{"compound": "monoclinic HfO₂(001) after amination, bearing bridging NH₂ at 3.8 nm⁻² and bridging OH at 3.8 nm⁻²", "system": "band of the antisymmetric Hf-O stretch of OH bonded to two Hf (4 modes per cell), 1.1 nm² supercell", "method": "PBEsol", "avg. bond length (stretching bonds) [angstrom]": 2.142}
{"compound": "α-cristobalite SiO₂(101) with a single-silanol density of 4.9 nm⁻²", "system": "band of the O-H stretch of weakly hydrogen-bonded OH bonded to Si (the higher in wavenumber of 2 such; 2 modes per cell) at the reacting site before the step O-HfCl3* + glycol → O-HfCl2(OCH2CH2OH)* + HCl (earlier: HfCl4 binds at O-H and loses Cl as HCl), 1.6 nm² supercell", "method": "r2SCAN+rVV10", "remark": "such values missed their lab check in r2SCAN+rVV10", "ω_harm (intensity-weighted mean) [cm^-1]": 3781, "ω_harm (D in place of H) [cm^-1]": 2754}